DFT results

Within DFT (PBEsol), In3AlSe6 in R3 (+0.75% biaxial strain in the (0001) plane) is found to have a density of states within about 0.2 eV of the Fermi level of 0.122 states/eV per atom, an energy relative to the unstrained cell of 1.084 meV/atom and a mean in-plane stress, positive in tension of 0.952 GPa.

Within r2SCAN meta-GGA, Be2Cd2MgTe5 in I-4m2, No. 119 (+3.38% shear strain between [001] and [110]) is found to have a static permittivity of 9.5.